HSEsol gives GeC in P-4m2 an electronic density of states near the Fermi level (within about 0.2 eV) of 0.073 states/eV per atom.